Computed values

diamond cubic Si, Cu at an interstitial site paired with Zn on a lattice site, charge 0, spin 1/2, about Cs symmetry, nucleus: Si with 4 Si at 2.36 to 2.37 Å, 3.82 Å from the atom with the most spin, mean of 2 alike | r²SCAN on HSE06 geometries | integrated spin magnetization in the atom's Voronoi volume: 0.027 electrons